First-principles data

DFT (r2SCAN) predicts that Ba2CaWO6 (space group I4/m) (remark: doubtful: it includes the strain energy of another functional's geometry) has an enthalpy of formation of -3.08 eV atom⁻¹.